1. Al<sub>2</sub>Ca<sub>2</sub>MgO<sub>12</sub>Si<sub>3</sub> [P1, triclinic]: DFT-HSE06 calculated energy gap 6.90 eV
2. C<sub>6</sub>CuFeK<sub>2</sub>N<sub>6</sub> [C2/m, monoclinic]: DFT-HSE06 calculated energy gap 3.18 eV